r²SCAN gives O interstitial near the amorphous HfO2/amorphous SiO2 interface (depth of 3.4 Å in amorphous HfO2 from interface 2, 2 O neighbor(s) in charge state +2, 4 Hf neighbor(s) in charge state -2) (remark: one site in one model; shallow levels aren't counted; includes a wider rearrangement of the stack; the defect moves or rebonds away from this site) a stable charge with the Fermi level at the VBM of amorphous HfO2 of 0.00 e and a stable charge with the Fermi level at the CBM of amorphous HfO2 of -2 e.